Calculated properties

[TASK] an O vacancy near the interface of SiO2 on the polar faces of GaN, 2.5 Å into the amorphous SiO2 from interface 1, the Ga face, (0001), of GaN against SiO2, at a site bonded to 2 Si (remark: one site in one model; a lower state of another sort isn't counted; the defect moves or rebonds away from this site; a charge may be bound only by the small cell; the same calculation in HSE06 missed its lab check): effective correlation energy U (charge +1) = -1.55 eV
[r2SCAN+rVV10] β-Si3N4(0001) (6.0 NH2/nm², 6.0 NH/nm²), N atom (in C6H19HfN4; bonded to 2 H and N; accepting an H bond from N) of the adsorbed product of the step N-Hf(NEtMe)3* + N2H4 → N-Hf(NEtMe)2(NHNH2)* + HNEtMe (earlier: Hf(NEtMe)4 binds at N-H and loses NEtMe as HNEtMe), areal coverage of 0.67 per square nanometer (remark: the product may have lower forms): bond length N-H = 1.02 Å, bond length N-N = 1.43 Å, hydrogen-bond length from H to its acceptor (accepted from N) = 1.94 Å, height above the adsorbate-free surface's top heavy atom = 1.7 Å
[r²SCAN] amorphous Ga-Zn oxide (Ga:Zn = 1:2), O atom (bonded to 2 Ga and 2 Zn; 3.85 Å from the defect) at interstitial H (charge -1; as a hydroxyl; nearest metals Zn at 2.3 Å, Zn at 2.4 Å, Ga at 2.6 Å, Ga at 2.6 Å and Ga at 2.9 Å) (remark: such values missed their lab check; a learned potential made the glass; metals trap two of the electrons, and in HSE06 such forms are almost never as stable as charge +1): quadrupole coupling C_Q of ¹⁷O = 2.11 MHz, field-gradient asymmetry η = 0.45
[RPBE] Ru (ruthenium) [P6_3/mmc], exchange of a solute Si atom with a neighboring Ru vacancy, jump vector (0.33, 0.67, 0.5) in fractional coordinates, jump length 2.64 Å (remark: not checked against measurements): energy barrier = 0.56 eV
[PBEsol ΔSCF on HSE06 geometries] SiO2 on Si(001), O atom (bonded to 2 Si at 1.60 to 1.61 Å with an angle of 129°; 5.3 Å into the amorphous SiO2 from the interface) in a stack (remark: atoms' shifts narrowly missed their lab check; one small model of the interface): core-level O 1s binding-energy shift (relative to the mean line inside the amorphous SiO2) = -0.11 eV, initial-state part of the O 1s shift (relative to the mean line inside the amorphous SiO2) = -0.12 eV, final-state (screening) part of the O 1s shift (relative to the mean line inside the amorphous SiO2) = 0.01 eV
[LAK on r2SCAN geometries] In-Ga-O in the amorphous phase (In:Ga at. ratio 1:2), O atom (bonded to 1 In and 2 Ga; 1.74 Å from the defect) at interstitial H (charge -1; as a hydroxyl; nearest metals Ga at 2.3 Å, Ga at 2.6 Å, Ga at 2.7 Å, In at 2.8 Å and Ga at 3.1 Å) (remark: such values missed their lab check; a learned potential made the glass; metals trap two of the electrons, and in HSE06 such forms are almost never as stable as charge +1; includes a lasting rearrangement of the glass): quadrupole coupling C_Q of ¹⁷O = 4.10 MHz
[r2SCAN+rVV10] H2O adsorbed on bare InAs(110), coverage 0.64 per nm², intact: shortest bond from adsorbate O to surface In = 2.38 Å, largest change in O-H bond length on adsorption = 0.015 Å
[B2GP-PLYP-D3(BJ)//ωB97X-D3(BJ)] e + GeCl2(pyridine) → GeCl2⁻ + pyridine (dissociative attachment, gas phase), py: pyridine (remark: not checked against measurements): thermochemical threshold energy at 0 K = -0.36 eV
[r2SCAN ΔSCF on r2SCAN+rVV10 geometries] bare wurtzite ZnO(10-10), surface Zn atom (bonded to 2 O, and to 2 Cl of the adsorbate; 1.4 Å above the adsorbate-free surface's top heavy atom) beside the adsorbed product of the step HfCl3* → HfCl2* + Cl* (earlier: HfCl4 dissociates at its bond to Cl), coverage 0.75 per nm² (remark: its lab check passed, but had no case like this; the product may have lower forms): core-level Zn 2p3/2 binding-energy shift (relative to the substrate's own line) = 1.41 eV, initial-state part of the Zn 2p3/2 shift (relative to the substrate's own line) = 1.25 eV, final-state (screening) part of the Zn 2p3/2 shift (relative to the substrate's own line) = 0.16 eV
[r2SCAN+rVV10] slab model of the orthorhombic Pca21 HfO2 (101) surface (free-standing, 8 cation layers), [001] polar axis, 1×2 in-plane cell, 3 OH⁻ per 73 Å² cell bound to the positive side, each balanced by one H⁺ bound to the negative side (remark: not checked against measurements): effective coordination number in cation layer 1 (counted from the polarization's positive face) = 5.4, effective coordination number in cation layer 2 (counted from the polarization's positive face) = 6.8, effective coordination number in cation layer 3 (counted from the polarization's positive face) = 7.1, effective coordination number in cation layer 4 (counted from the polarization's positive face) = 6.7, effective coordination number in cation layer 5 (counted from the polarization's positive face) = 6.7, effective coordination number in cation layer 6 (counted from the polarization's positive face) = 6.7
[HSE06 ΔSCF on r2SCAN+rVV10 geometries] clean MgO(100), O atom (in C5H7O2; bonded to C, and to Mg of the surface; accepting an H bond from O; one of 2 alike) of reacted acetylacetone (enol) (split into C5H7O2 (on Mg) and H (on O)), areal coverage of 0.71 per square nanometer (remark: other products may be lower): core-level O 1s binding energy (from the vacuum level of the adsorbate-free surface, calibrated to one measured line) = 535.35 eV, core-level O 1s binding-energy shift (relative to the substrate's own line) = 1.66 eV
[a collision-limit estimate on CCSD(T)//PBE0-D3(BJ)] gas-phase reaction B(NEt2)3 → B(NEt2)2 + NEt2 (remark: not checked against measurements): log10 of an upper bound on the high-pressure rate constant in s⁻¹ (200 °C) = -27.9, log10 of an upper bound on the high-pressure rate constant in s⁻¹ (300 °C) = -19.1, log10 of an upper bound on the high-pressure rate constant in s⁻¹ (400 °C) = -13.0
[r²SCAN] low-density amorphous InGaZnO4 (4.75 g/cm³), Zn atom (neighbours O at 1.84, 1.87 and 1.94 Å; nearest metal Ga at 2.71 Å; 2.36 Å from the defect) at an O vacancy (charge +2; the missing O was bonded to 1 In, 1 Ga and 1 Zn; nearest metals In at 2.3 Å, Zn at 2.4 Å, Ga at 2.7 Å, Zn at 2.9 Å and Zn at 3.5 Å) (remark: not checked against measurements; a learned potential made the glass; includes a lasting rearrangement of the glass; without the cell's charged background, about 0.2 eV higher per unit of positive charge; with the core hole its sign may differ): initial-state Zn 1s binding-energy shift (relative to its element's mean in the defect-free film) = 0.95 eV, initial-state Zn 1s binding-energy shift (relative to the same atom without the defect) = 1.32 eV
[ωB97M-V//ωB97X-D3(BJ)] gas-phase fragmentation of SiOI⁺ to O⁺ and neutral SiI (remark: not checked against measurements): dissociation energy at 0 K = 10.69 eV
[r2SCAN+rVV10//rev-vdW-DF2] decomposition of adsorbed SiHN(C(CH3)(NCH3))(CH3) to adsorbed SiN(C(CH3)(NCH3))(CH3) and adsorbed H over Ir(111) (remark: not checked against measurements): reaction energy (each species adsorbed separately) = 0.02 eV
[LAK on r2SCAN geometries] amorphous In-Zn oxide (In:Zn = 1:2), O atom (bonded to 2 In and 2 Zn at 1.93 to 2.32 Å), defect-free, quenched sample 1 (remark: such values missed their lab check; a learned potential made the glass): quadrupole coupling C_Q of ¹⁷O = 1.64 MHz
[r2SCAN on HSE06 geometries] 4H-SiC [P63mc], F on C's site next to N on C's site, 4H polytype, charge -1, spin 1/2, on the hexagonal site of C and the quasi-cubic site of C, about C1 symmetry, nucleus: N with 3 Si at 1.73 to 1.80 Å, part of the defect, 3.96 Å from the atom with the most spin: quadrupole coupling eQVzz/h of ¹⁴N = -3.10 MHz, net spin on the atom (in its Voronoi cell) = 0.001 electrons
[HSE06 on r2SCAN geometries] amorphous In-Ga-Zn-O (In:Ga:Zn = 1:3:6), Zn atom (bonded to 4 O; 3.49 Å from the defect) at an O vacancy holding two H (charge +2; as one H on metal and a hydroxyl; the missing O was bonded to 1 In, 1 Ga and 2 Zn; nearest metals Ga at 1.9 Å, Zn at 2.0 Å, Zn at 2.2 Å, In at 3.1 Å and Ga at 3.5 Å) (remark: such values missed their lab check; a learned potential made the glass): quadrupole coupling C_Q of ⁶⁷Zn = 18.4 MHz
[scalar-relativistic MP2] Ir + Ir system (two neutral atoms in free space), lowest-energy state found, with respect to the isolated atoms (remark: not checked against measurements; lacks spin-orbit coupling, which matters here; less sure, as one determinant describes the pair poorly; far from CCSD(T), as second order isn't enough): interaction energy (2 Å apart) = -4.605 eV, interaction energy (2.2 Å apart) = -5.663 eV
[ωB97M-V/SMD//B3LYP-D4 with no outer waters] aqueous [Ta(NH2O)(OH)4(H2O)], distorted pentagonal bipyramidal, singlet, ligand bound by 1 O on N and 1 amine N; ligand, in any protonation state: hydroxylamine: Wiberg bond order from Ta to the ligand's O on N = 0.63, Wiberg bond order from Ta to the ligand's amine N = 0.43, lowest Wiberg bond order from Ta to hydroxide = 0.74, highest Wiberg bond order from Ta to hydroxide = 0.84, Wiberg bond order from Ta to water = 0.27
[RPBE on rescaled rev-vdW-DF2 geometries] subsurface interstitial N under the Si-terminated MnP-type RhSi(011) surface, axes b < a < c, 1.3 N atoms/nm², most stable site up to 2.15 Å deep (remark: the same calculation in rev-vdW-DF2 missed its lab check on pure metals): absorption energy (N taken from gaseous NH3 minus 3/2 H2, negative if exothermic) = 3.00 eV, energy relative to N on the surface = 1.14 eV
[harmonic transition-state theory on r2SCAN+rVV10//rev-vdW-DF2] dissociation of adsorbed CH3NHCHC into adsorbed CH2NHCHC and H on Ni(111) (remark: the same calculation in rev-vdW-DF2 missed its lab check on barriers): log10 of the forward rate constant in s⁻¹ (200 °C) = 4.7, log10 of the forward rate constant in s⁻¹ (300 °C) = 6.2, log10 of the forward rate constant in s⁻¹ (400 °C) = 7.3, log10 of the backward rate constant in s⁻¹ (300 °C, per site at unit coverages) = 8.1
[harmonic transition-state theory on rev-vdW-DF2] surface reaction TiNCl2_ads → TiNCl_ads + Cl_ads on TiN(100), N/Ti termination (remark: this method missed its lab check on barriers): log10 of the forward rate constant in s⁻¹ (200 °C) = -2.8, log10 of the forward rate constant in s⁻¹ (300 °C) = -0.1, log10 of the forward rate constant in s⁻¹ (400 °C) = 1.9, log10 of the backward rate constant in s⁻¹ (300 °C, per site at unit coverages) = 9.7
[r2SCAN + Kubo-Greenwood on PBEsol geometries] Pt2Si (diplatinum silicide) [I4/mmm], random substitution of silicon by platinum, 18% of Si sites, equivalent to 6.1 per 100 total lattice sites, no thermal vibrations, isotropic average (remark: not checked against measurements; spin-orbit coupling, which is left out, would probably raise it; even the perfect host changes shape in PBEsol, so it may not keep this structure; a cell changed shape, which a film might not allow): residual resistivity = 110 μΩ cm, residual resistivity per defect concentration = 18 μΩ cm per % of sites
[B2GP-PLYP-D3(BJ)//ωB97X-D3(BJ)] gas-phase ion-pair formation e⁻ + SiMe(OMe) → Si(OMe)⁺ + CH3⁻ + e⁻ (remark: not checked against measurements): thermochemical threshold energy at 0 K = 9.26 eV
[r2SCAN+rVV10] non-crystalline Al2O3 with 7.2 surface OH groups per square nanometer, inhibitor layer of 2,2,6,6-tetramethyl-3,5-heptanedione (enol) (bound by Hthd + OH* → C11H19O2* + H2O), 1.11 nm² surface unit cell, packing density 0.9 molecules/nm² (remark: one patch of a glass that a learned potential made; the slab has a lower form): highest occupied level of the slab (relative to vacuum) = -5.65 eV, lowest unoccupied level of the slab (relative to vacuum) = -1.88 eV
[a collision-limit estimate on ωB97M-V//PBE0-D3(BJ)] gas-phase reaction BF2Cl → BFCl + F (remark: not checked against measurements): log10 of an upper bound on the high-pressure rate constant in s⁻¹ (200 °C) = -60.3, log10 of an upper bound on the high-pressure rate constant in s⁻¹ (300 °C) = -46.7, log10 of an upper bound on the high-pressure rate constant in s⁻¹ (400 °C) = -37.1
[r2SCAN-D4//ωB97X-D3(BJ)] WF3(OH) + F⁺ + 2e⁻ channel in the electron ionization of gas-phase WF4(OH) (remark: not checked against measurements): thermochemical threshold energy at 0 K = 22.60 eV
[DD-PBE0 on HSE06 geometries] hexagonal lanthanum oxide, oxygen divacancy (V_O–V_O), charge -2, spin 1, on the O site with 6 La at a mean 2.73 Å and the O site with 4 La at a mean 2.39 Å, about Cs symmetry, nucleus: O with 4 La at 2.32 to 2.43 Å, 4.58 Å from the atom with the most spin, mean of 2 alike: isotropic ¹⁷O hyperfine coupling a = -0.66 MHz, axial ¹⁷O hyperfine coupling b (A∥ = a + 2b) = -1.95 MHz, quadrupole coupling eQVzz/h of ¹⁷O = 0.95 MHz, net spin on the atom (in its Voronoi cell) = 0.040 electrons
[rev-vdW-DF2//r2SCAN+rVV10] α-cristobalite SiO2(101) with 4.9 Si-H per nm², etch step (*O)3SiH + HCl(g) → (*O)3SiCl + H2(g) (HCl replacing H), 1.63 nm² slab model (remark: not checked against measurements): adsorption energy before reaction (negative if bound) = -0.25 eV, reaction energy (from the separated reactants to the separated products) = -0.90 eV, reaction energy (from the separated reactants to the adsorbed products, before desorption) = -0.97 eV, desorption energy of the gaseous product = 0.07 eV
[ωB97X-D3(BJ)] gaseous Si(OtBu)2, name: bis(tert-butoxo)silicon: Hirshfeld charge on the Si atom = 0.25 e, least positive Hirshfeld charge on one tert-butoxo ligand = -0.14 e, most positive Hirshfeld charge on one tert-butoxo ligand = -0.11 e
[RPBE on rescaled rev-vdW-DF2 geometries] single S_Si defect in the first atomic layer of Co/Si-terminated CoSi(100), S does not stay on-site when relaxed (remark: the same calculation in rev-vdW-DF2 missed its lab check on pure metals; the clean slab may be magnetic): substitution energy (S taken from gaseous H2S minus H2, Si returned to solid Si) = 0.29 eV